{"compound": "surface reaction SiBrCl3(ads) → SiBrCl2(ads) + Cl(ads) on C49-TiSi2(021) with Si termination (lattice parameters a < c < b)", "method": "optB88-vdW//rev-vdW-DF2", "remark": "the same calculation in rev-vdW-DF2 missed its lab check", "activation barrier relative to the adsorbed reactant [eV]": 0.62, "transition-state level on the energy profile, with the gas-phase reactant as zero [eV]": 0.13}
{"compound": "P42/nmc tetragonal ZrO2 containing 6.25% aluminum and 6.25% tantalum on the metal sites", "system": "relaxed lattice parameters and positions (zero stress), one Zr28Al2Ta2O64 SQS, no configurational averaging", "method": "hybrid DFT (HSE06)", "remark": "not checked against measurements; the tetragonal cell is distorted, and is tetragonal only on average", "shortest axis of the pseudocubic unit cell [Å]": 5.062, "intermediate edge length of the pseudocubic cell [Å]": 5.079, "largest pseudocubic lattice parameter [Å]": 5.260}
{"compound": "gas-phase reaction SeHCl → SeH + Cl", "method": "PBE0-D3(BJ)", "bond dissociation enthalpy at 298 K [kJ/mol]": 252.8, "reaction entropy at 298 K and 1 bar [J/(mol K)]": 106}
{"compound": "clean Ge(100)-p(2×2) with buckled dimers", "system": "O atom (in ClMoO2; bonded to Mo, and to Ge of the surface) of the adsorbed product of the step MoO2Cl2 → MoO2Cl* + Cl*, surface coverage 0.78 nm⁻²", "method": "r2SCAN+rVV10", "remark": "the product may have lower forms", "bonded O–Mo distance [Å]": 1.84, "r(O_ads–Ge_surf) [Å]": 1.89, "vertical position with respect to the top non-H surface atom prior to adsorption [Å]": 1.0}
{"compound": "bare Pt(111)", "system": "reaction Hf(NMe2)4 → Hf(NMe2)3* + NMe2* (dissociative adsorption), 1.07 nm² cell", "method": "RPBE//r2SCAN+rVV10", "remark": "not checked against measurements; its electronic state is in doubt", "ΔE_ads before reaction (negative if bound) [eV]": -0.20, "reaction energy relative to the separated reactants [eV]": 0.83, "energy of reaction from isolated reactants to product, at the best site identified [eV]": 0.21}
{"compound": "isolated slab of 8 cation layers cleaved from bulk rutile SnO2 (P42/mnm) along the (110) plane", "system": "pristine surface", "method": "r2SCAN+rVV10", "remark": "the same calculation in HSE06 missed its lab check; the k-mesh can miss a band edge", "ionization energy (IE) from the bulk VBM to the mean vacuum level of the two faces [eV]": 8.28}
{"compound": "H interstitial in amorphous In-Ga-Zn-O (In:Ga:Zn = 1:3:6)", "system": "number of atoms: 154, sample index: 8", "method": "HISS", "remark": "a learned potential made the glass; not checked against measurements", "thermodynamic transition level (+1/-1) below E_C (most favorable site per charge state, only hydride configurations at q = -1) [eV]": -0.31, "(+1/-1) charge transition level below the conduction band minimum, between the most stable site of each charge state [eV]": -0.25}
{"compound": "non-crystalline In–Ga–Zn oxide with [In]:[Ga]:[Zn] = 2:1:1", "system": "O atom (bonded to 2 In, 1 Ga and 1 Zn; 3.55 Å from the defect) at interstitial H (charge -1; as a hydroxyl; nearest metals Zn at 2.5 Å, Ga at 2.8 Å, In at 2.8 Å, In at 3.0 Å and In at 3.0 Å)", "method": "LAK on r2SCAN geometries", "remark": "such values missed their lab check; a learned potential made the glass; it may ionize in a larger cell; metals trap two of the electrons, and in HSE06 such forms are almost never as stable as charge +1", "C_Q(¹⁷O) [MHz]": -3.71}
{"compound": "the gas-phase dissociative electron attachment e⁻ + Mo(OH)3 → Mo(OH)2 + OH⁻", "method": "ωB97M-V//ωB97X-D3(BJ)", "remark": "not checked against measurements", "0 K thermochemical threshold energy [eV]": 2.74}
{"compound": "silicon(IV) oxide", "space_group": "P3121", "system": "alpha-quartz form, pure shear stress on (10-11) along [-12-10], cell otherwise relaxed", "method": "DFT (r2SCAN)", "remark": "the indices depend on the axes' setting, which may be turned 180° about c from the usual one", "τ_true at shear strain γ = 1.4% [GPa]": 0.82, "τ_true at shear strain γ = 3.5% [GPa]": 2.02, "τ_true at shear strain γ = 7% [GPa]": 4.02, "τ_true at shear strain γ = 10.5% [GPa]": 5.98, "τ_true at shear strain γ = 14% [GPa]": 7.93, "τ_true at shear strain γ = 17.5% [GPa]": 9.92}
{"compound": "Al2O3/Al0.25Ga0.75N(0001) stack", "system": "Al atom (bonded to 4 O at 1.74 to 1.79 Å; 2.2 Å from the defect's centre; 4.8 Å into the amorphous Al2O3 from the interface at the Ga face (0001) of Al0.25Ga0.75N) at an O vacancy (charge +2; 3.9 Å into the amorphous Al2O3 from the interface at the N face (000-1) of Al0.25Ga0.75N) in a stack", "method": "PBEsol ΔSCF on HSE06 geometries", "remark": "atoms' shifts narrowly missed their lab check; one small model of the interface; the glass has partly ordered; includes a wider rearrangement of the stack; atoms move off their sites; the frozen core made Al's shifts 12% off in test molecules", "Al 2p binding energy shift with respect to the same atom without the defect [eV]": 0.84, "Al 2p chemical shift due to initial-state effects, relative to the same atom in the defect-free system [eV]": 0.78, "final-state (screening) contribution to the Al 2p binding energy shift relative to the same atom in the defect-free structure [eV]": 0.06}
{"compound": "trimolybdenum silicide", "space_group": "Pm-3n", "system": "free-standing 0.67 nm thick (100) film, 5-layer slab, Mo/Si-terminated on both sides, transport along the lower-conductivity in-plane <100> direction at 300 K", "method": "PBEsol + non-self-consistent spin-orbit coupling on rescaled r2SCAN geometries", "remark": "not checked against measurements", "conductance per unit width in the ballistic limit (Fermi energy shifted by -0.2 eV) [G₀/nm]": 6.00, "conductance per unit width in the ballistic limit (Fermi energy shifted by -0.1 eV) [G₀/nm]": 6.42, "conductance per unit width in the ballistic limit (Fermi energy shifted by +0.1 eV) [G₀/nm]": 6.59, "conductance per unit width in the ballistic limit (Fermi energy shifted by +0.2 eV) [G₀/nm]": 6.97}
{"compound": "gaseous SiFCl2I", "system": "name: dichlorofluoroiodosilane", "method": "CCSD(T)//ωB97X-D3(BJ)", "first vertical ionization energy [eV]": 10.35, "IE_ad [eV]": 9.92}
{"compound": "a-C:H with 36 at.% H (modeled as C96H54)", "system": "one triplet O2 molecule, most stable location in one simulation box, center-to-nearest-atom distance in undisturbed glass: 2.58 Å, shortest contact: O···H 2.51 Å", "method": "PBE0-D3(BJ) on r2SCAN+rVV10 geometries", "remark": "not checked against measurements; the glass is a bond-switching model; the search can miss sites where the gas takes an electron or reacts", "insertion energy (from the gas phase, negative when bound) [eV]": -0.18}
{"compound": "wurtzite AlN with Zn on 2.08% of the cation sites and O on 2.08% of the anion sites", "system": "relaxed lattice parameters and positions (zero stress), one Al47ZnN47O SQS, no configurational averaging", "method": "r2SCAN+rVV10", "mean Born effective charge of O, ⊥ c [e]": -2.30, "mean Z*_33 of O (3 ∥ c) [e]": -2.47}
{"compound": "Cu2O(100) with 5.6 bridging OH per nm² (a model of copper's native oxide)", "system": "reaction [C4H10O3P]* + Ru(tmm)(CO)3 → [C4H10O3P]Ru(tmm)(CO)2* + CO (Ru(tmm)(CO)3 = tricarbonyl(trimethylenemethane)ruthenium) at a full inhibitor layer of butylphosphonic acid (bound by BuPO3H2 + OH* → PC4H10O3* + H2O; 5.6 per nm²), 1.43 nm² cell, gas at 10 Pa", "method": "transition-state theory on HSE06-D3(BJ)//r2SCAN+rVV10", "remark": "not checked against measurements; from a constrained structure, not a true saddle; the final products' energy is unknown; with estimated vibrations", "log10 of net reaction events per site per second at 150 °C, disregarding competing reactions": -84.6, "log10 of net reaction events per site per second at 250 °C, disregarding competing reactions": -68.6, "log10 of net reaction events per site per second at 350 °C, disregarding competing reactions": -57.7}